Calculated properties

According to DFT (LDA), HfGeO4 in Pc (remark: doubtful) has a harmonic average of the effective mass of holes over crystal directions of 3.276 m_e. At the DFT-PBEsol level, HfZrGeO<sub>6</sub> in P3m1 shows a harmonic average of the effective mass of holes over crystal directions of 0.976 m_e. According to PBE+D3, the silver lead tin selenide Ag<sub>2</sub>PbSnSe<sub>4</sub> in I-4 has a harmonic average of the effective mass of holes over crystal directions of 0.739 m_e. At the vdW-DF-cx level, Ga5AlAs6 in Cm (+1% biaxial strain in the (001) plane) shows a harmonic average of the effective mass of holes over crystal directions of 0.089 m_e. According to DFT-PBEsol, the bismuth indium oxide BiIn<sub>3</sub>O<sub>6</sub> in R3 ((0001) biaxial strain, ε = -1%) has a harmonic average of the effective mass of holes over crystal directions of 2.221 m_e, a strain energy of 2.465 meV atom⁻¹ and an average in-plane stress (tensile positive) of -2.767 GPa. According to DFT-PBEsol, the cesium platinum selenide CsPt<sub>2</sub>Se<sub>3</sub> in R-3m (cell parameters taken from CsPt<sub>2</sub>S<sub>3</sub>) (remark: doubtful) has a harmonic average of the effective mass of holes over crystal directions of 1.157 m_e. According to r2SCAN+D3(BJ), GaAlB<sub>2</sub>N<sub>4</sub> in Cm ((100) biaxial strain, ε = -3%) has a harmonic average of the effective mass of holes over crystal directions of 0.740 m_e, a strain energy of 30.82 meV atom⁻¹ and an average in-plane stress (tensile positive) of -20.65 GPa. According to DFT-PBE, TaSbO<sub>5</sub> in I4mm (remark: doubtful) has a harmonic average of the effective mass of holes over crystal directions of 1.493 m_e. According to DFT-PBEsol, SnHfSi<sub>2</sub>O<sub>8</sub> in Imm2 (cell parameters taken from SnGeSi<sub>2</sub>O<sub>8</sub>) has a harmonic average of the effective mass of holes over crystal directions of 1.486 m_e. According to DFT-PBEsol, a nanosheet of gallium telluride GaTe (+2% in-plane uniaxial strain perpendicular to the shortest lattice vector) has a harmonic average of the effective mass of holes over crystal directions of 0.325 m_e, a strain energy of 1.590 meV atom⁻¹ and a uniaxial membrane stress (negative in compression) of 0.729 N/m. According to PBE+D3(BJ), a sheet of SnBrI has a harmonic average of the effective mass of holes over crystal directions of 1.166 m_e. At the DFT-PBEsol level, AlGa<sub>3</sub>SbP<sub>3</sub> in R3m shows a harmonic average of the effective mass of holes over crystal directions of 0.178 m_e, a Voigt–Reuss–Hill shear modulus of 43.67 GPa, a VRH-averaged elastic modulus E of 109.5 GPa, a single-crystal elastic constant C11 of 140.5 GPa and a single-crystal elastic constant C12 of 46.56 GPa. According to DFT-PBEsol, the scandium niobium oxide ScNbO<sub>4</sub> in Cmmm ([001], [100] shear strain component = +2.25%) has a harmonic average of the effective mass of holes over crystal directions of 2.149 m_e, a strain energy of 2.246 meV atom⁻¹ and a shear stress component of 2.673 GPa. In the lab, TiO2 (anatase, I41/amd) shows a hole mass of 0.8 m_e (298 K). At the DFT (LDA) level, rutile TiO<sub>2</sub> shows a harmonic average of the effective mass of holes over crystal directions of 3.553 m_e. At the WC level, Ba2TiPbO6 in Fm-3m shows a harmonic average of the effective mass of holes over crystal directions of 1.179 m_e, a Voigt–Reuss–Hill shear modulus of 89.42 GPa, a VRH-averaged elastic modulus E of 223.8 GPa, a single-crystal elastic constant C11 of 283.1 GPa and a single-crystal elastic constant C12 of 83.53 GPa. According to DFT-PBE, ScBN<sub>2</sub> in Cm ((001) biaxial strain, ε = -2%) (remark: doubtful) has a harmonic average of the effective mass of holes over crystal directions of 0.752 m_e. According to LAK, the scandium indium nitride ScInN<sub>2</sub> in P4/mmm (ε_[110] = +0.5%, uniaxial) (remark: doubtful) has a harmonic average of the effective mass of holes over crystal directions of 0.628 m_e. According to DFT-PBE, a nanosheet of SnGeSe<sub>4</sub> (biaxial in-plane strain ε = +2.4%) has a harmonic average of the effective mass of holes over crystal directions of 0.395 m_e, a strain energy of 10.98 meV atom⁻¹ and a mean in-plane 2D stress (positive = tensile) of 1.732 N/m. According to PBEsol+D3, InAl<sub>3</sub>P<sub>2</sub>As<sub>2</sub> in Pmm2 (+1.6% strain along [100], no Poisson relaxation) has a harmonic average of the effective mass of holes over crystal directions of 0.236 m_e. At the DFT-PBE level, the barium indium tantalum oxide Ba<sub>2</sub>InTaO<sub>6</sub> in P4/mmm (remark: doubtful) shows a harmonic average of the effective mass of holes over crystal directions of 0.659 m_e. According to DFT-PBE, CdMgSSe in P3m1 has a harmonic average of the effective mass of holes over crystal directions of 0.406 m_e. At the DFT-PBE level, GeSc2Se2Te2 in Imm2 (-2.4% uniaxial strain along [001]) shows a harmonic average of the effective mass of holes over crystal directions of 0.268 m_e, a strain energy of 5.148 meV atom⁻¹ and a uniaxial tensile stress (negative in compression) of -2.771 GPa. According to DFT-PBEsol, Sc<sub>2</sub>GeHfO<sub>6</sub> in R-3 (at 3 GPa) has a harmonic average of the effective mass of holes over crystal directions of 1.200 m_e. At the DFT-PBE level, the indium gallium aluminum nitride In<sub>2</sub>GaAlN<sub>4</sub> in Cm (ε_[100] = +2.25%, uniaxial) shows a harmonic average of the effective mass of holes over crystal directions of 0.261 m_e, a strain energy of 4.060 meV atom⁻¹ and a uniaxial tensile stress (negative in compression) of 4.377 GPa. At the DFT-PBEsol level, CuAlGeSe<sub>4</sub> in I-4 ((100) biaxial strain, ε = +2%) shows a harmonic average of the effective mass of holes over crystal directions of 0.268 m_e, a strain energy of 3.481 meV atom⁻¹ and an average in-plane stress (tensile positive) of 1.228 GPa. At the BLYP level, spinel Si<sub>3</sub>N<sub>4</sub> ((110) biaxial strain, ε = +0.8%) (remark: doubtful) shows a harmonic average of the effective mass of holes over crystal directions of 0.754 m_e. According to DFT (LDA), Mn<sub>2</sub>P<sub>2</sub>O<sub>7</sub> in P2<sub>1</sub>/c ((001) biaxial strain, ε = +0.8%) (remark: not the ground state) has a harmonic average of the effective mass of holes over crystal directions of 1.601 m_e, a maximum site-projected spin moment of 4.464 μ_B, a strain energy of 0.596 meV atom⁻¹ and an average in-plane stress (tensile positive) of 1.304 GPa. According to PW91, La<sub>4</sub>Se<sub>3</sub>S<sub>2</sub>O<sub>2</sub> in Amm2 has a harmonic average of the effective mass of holes over crystal directions of 1.281 m_e. At the DFT (LDA) level, the scandium indium gallium sulfide Sc<sub>2</sub>InGaS<sub>6</sub> in Cm ((001) biaxial strain, ε = -2%) shows a harmonic average of the effective mass of holes over crystal directions of 0.578 m_e. According to rev-vdW-DF2, cubic K2SiF6 in Fm-3m (remark: doubtful) has a harmonic average of the effective mass of holes over crystal directions of 5.415 m_e. According to DFT-PBEsol, the strontium hafnium tin oxide Sr<sub>2</sub>HfSnO<sub>6</sub> in P4/mbm (remark: doubtful) has a harmonic average of the effective mass of holes over crystal directions of 2.242 m_e. According to GLLB-SC, Tl<sub>3</sub>AsS<sub>3</sub> in R3m ([0001], [11-20] shear strain component = +2.25%) has a harmonic average of the effective mass of holes over crystal directions of 0.474 m_e.